Q: What does r2SCAN meta-GGA give for La3Al2Si4 (C2/m)?
A: The bulk modulus is 81 GPa.

Q: What does r2SCAN meta-GGA give for In$_5$Ga$_2$Sn (P-1, No. 2)?
A: The electrons per atom (filled shells, Ga 4p) is 2.0, the band centre from the Fermi level (filled shells, Ga 4p) is -3.38 eV, the electrons per atom (filled shells, Sn 5s) is 1.5, the band centre from the Fermi level (filled shells, Sn 5s) is -6.73 eV, the electrons per atom (filled shells, Sn 5p) is 2.4 and the band centre from the Fermi level (filled shells, Sn 5p) is -2.84 eV.

Q: What does r2SCAN meta-GGA give for the 99Ru Mössbauer spectrum of V3Ru (Fm-3m)?
A: The isomer shift against Ru metal (Ru) is 0.30 mm/s and the quadrupole coupling (Ru) is 0.00 mm/s.

Task: estimate the r2SCAN shifted to the HSE06 gap result for LiGdP$_2$S$_6$ (P-1, No. 2).
Answer: refractive index at 589 nm (at 43° from b) 2.29, refractive index at 589 nm (at 36° from a) 2.39 and refractive index at 589 nm (at 33° from c) 2.52

Task: estimate the r2SCAN meta-GGA result for BaScAsH$_2$ (Cmcm, No. 63).
Answer: nearest neighbours (Sc–H) 2.03 Å, nearest neighbours (Ba–H) 2.64 Å and nearest neighbours (Sc–As) 2.78 Å

Q: What does r2SCAN meta-GGA give for TiV2C2 (R-3m)?
A: The mean Bader charge (Ti) is 1.70 e, the mean Bader charge (V) is 0.95 e and the mean Bader charge (C) is -1.80 e.

Q: What does r2SCAN meta-GGA give for Ba$_3$Sc$_2$Ge$_4$O$_{14}$ (C2, No. 5)?
A: The elastic constant (C44) is 44.8 GPa, the elastic constant (C55) is 50.7 GPa, the elastic constant (C66) is 44.3 GPa, the elastic constant (C15) is -1.4 GPa, the elastic constant (C25) is -14.3 GPa and the elastic constant (C35) is -3.4 GPa.

Q: What does r2SCAN meta-GGA give for FePTe (P2$_1$/c, No. 14)?
A: The mean Bader basin volume (Fe) is 10.6 Å³, the mean Bader basin volume (P) is 16.5 Å³ and the mean Bader basin volume (Te) is 22.6 Å³.

Task: estimate the r2SCAN meta-GGA result for Cs$_2$RbCrH$_6$ (Fm-3m, No. 225).
Answer: formation energy -0.30 eV per atom

Task: estimate the r2SCAN meta-GGA result for Zr2Nb4Ga3C3 (C2/c).
Answer: field gradient Vzz (Zr) 1.94 ×10²¹ V/m², field gradient's asymmetry (Zr) 0.65, quadrupole coupling size (Zr) 8.25 MHz and highest NQR line (Zr) 2.31 MHz

Q: What does r2SCAN meta-GGA give for MoRh4Pt4 (I4/mmm)?
A: The elastic constant (C11) is 478 GPa, the elastic constant (C12) is 155 GPa, the elastic constant (C13) is 219 GPa, the elastic constant (C33) is 413 GPa, the elastic constant (C44) is 167 GPa and the elastic constant (C66) is 108 GPa.

Task: estimate the r2SCAN meta-GGA result for Cs$_2$AlTe$_3$O$_{12}$ (R-3m, No. 166).
Answer: nearest neighbours (Te–O) 1.87 Å, nearest neighbours (Al–O) 1.90 Å and nearest neighbours (Cs–O) 3.08 Å

Task: estimate the r2SCAN+U+rVV10 result for TlCaCrCl6 (#163).
Answer: largest spin moment within a sphere 2.75 μB

Q: What does r2SCAN meta-GGA give for Ag2Au5Ge2 (P-1)?
A: The resistivity times mean free path along worst axis is 33.5 ×10⁻¹⁶ Ω m².

Task: estimate the r2SCAN meta-GGA result for HfZrCo$_2$Sb$_2$ (Pm, No. 6).
Answer: elastic constant (C11) 262 GPa, elastic constant (C12) 110 GPa, elastic constant (C13) 75.6 GPa, elastic constant (C22) 263 GPa, elastic constant (C23) 75.7 GPa and elastic constant (C33) 297 GPa

Q: What does r2SCAN+rVV10 shifted to the HSE06 gap give for Rb3PrTb2Se6 (C2/m)?
A: The refractive index at long wavelengths is 2.27, the electronic permittivity is 5.16, the refractive index at 589 nm is 2.42, the birefringence at long wavelengths is 0.117, the birefringence at 589 nm is 0.163 and the Abbe number is 10.

Q: What does r2SCAN+U give for Co$_2$CrTi$_3$(PO$_4$)$_6$ (R3, No. 146)?
A: The magnetic moment is 0.28 μB per atom.

Task: estimate the r2SCAN meta-GGA result for BaCaCr$_2$O$_8$ (P-3m1, No. 164).
Answer: bulk modulus 55 GPa

Task: estimate the r2SCAN meta-GGA result for Sr$_2$MgIr$_2$ (Immm, No. 71).
Answer: interband ε2 (3 eV) 9.5 and interband ε2 (5 eV) 4.9

Task: estimate the r2SCAN+U result for Sc$_3$TiO$_6$ (P-1, No. 2).
Answer: Curie Weiss temperature 2.9 K

Task: estimate the r2SCAN+rVV10 result for MoTe$_2$ (P-6m2, No. 187).
Answer: mean Bader charge (Mo) 0.68 e and mean Bader charge (Te) -0.34 e

Q: What does r2SCAN meta-GGA give for ZrNbAl (I4/mmm, No. 139) (remark: elastically unstable)?
A: The density is 6.01 g/cm³.

Task: estimate the r2SCAN+rVV10 result for C$_9$H$_{19}$O$_4$PSi (P2$_1$, No. 4).
Answer: electrons per atom (filled shells, P 3p) 1.3, band centre from the valence band top (filled shells, P 3p) -5.45 eV, electrons per atom (filled shells, O 2p) 4.7 and band centre from the valence band top (filled shells, O 2p) -3.39 eV

Q: What does HSE06 hybrid DFT give for Ba$_3$MnMo$_2$O$_9$ (C2, No. 5)?
A: The sizes of the largest moments within atomic spheres (Mn) is 4.18 μB and the sizes of the largest moments within atomic spheres (Mo) is 0.44 μB.

Q: What does r2SCAN meta-GGA give for MnCo4Al5 (P4/mmm)?
A: The elastic constant (C11) is 234 GPa, the elastic constant (C12) is 113 GPa, the elastic constant (C13) is 97.1 GPa, the elastic constant (C33) is 269 GPa, the elastic constant (C44) is 150 GPa and the elastic constant (C66) is 153 GPa.

Q: What does r2SCAN meta-GGA give for LuY3S4 (C2/m)?
A: The electrons per atom (filled shells, Lu 5d) is 2.2, the electrons per atom (filled shells, Lu 4f) is 14, the band centre from the Fermi level (filled shells, Lu 4f) is -6.30 eV, the electrons per atom (filled shells, Y 4d) is 2.2, the electrons per atom (filled shells, S 3p) is 4.6 and the band centre from the Fermi level (filled shells, S 3p) is -5.71 eV.

Task: estimate the r2SCAN meta-GGA result for Ba$_3$Au$_3$Ga (C2/m, No. 12).
Answer: electrons per atom (filled shells, Ba 5p) 6.0, band centre from the Fermi level (filled shells, Ba 5p) -14.23 eV, electrons per atom (filled shells, Au 5d) 9.8, band centre from the Fermi level (filled shells, Au 5d) -4.63 eV, electrons per atom (filled shells, Ga 4s) 1.6 and band centre from the Fermi level (filled shells, Ga 4s) -5.88 eV

Q: What does r2SCAN meta-GGA give for Rb$_3$Sc$_2$CrS$_6$ (C2/m, No. 12)?
A: The Curie Weiss temperature is 7.8 K.

Task: estimate the r2SCAN meta-GGA result for LaSc2Ge4 (Immm).
Answer: permittivity at 633 nm (ε1) 3.2 and permittivity at 633 nm (ε2) 17

Task: estimate the r2SCAN+U+rVV10 result for RbHg$_2$TiBr$_8$ (P-1, No. 2).
Answer: field gradient Vzz (Rb) -3.88 ×10²¹ V/m², field gradient's asymmetry (Rb) 0.06, quadrupole coupling size (Rb) 12.5 MHz, highest NQR line (Rb) 6.26 MHz, field gradient Vzz (Ti) 4.78 ×10²¹ V/m² and field gradient's asymmetry (Ti) 0.45

Task: estimate the r2SCAN meta-GGA result for PtRuO$_4$ (I4$_1$md, No. 109).
Answer: mean Bader charge (Pt) 1.73 e, mean Bader charge (Ru) 1.91 e and mean Bader charge (O) -0.91 e

Task: estimate the r2SCAN meta-GGA result for TiMnIrSi (F-43m, No. 216).
Answer: electron density of states mass 1.0 m_e, effective density of conduction states at 300 K 2.6e+19 per cm³, distance to the next conduction band 0.55 eV, hole mass 0.52 m_e, hole density of states mass 1.0 m_e and effective density of valence states at 300 K 2.6e+19 per cm³